Simulation summary

Formula, Symmetry, Theory, Elastic constant C46 [GPa]
magnesium metagermanate, P2₁/m, r2SCAN+rVV10, 13.4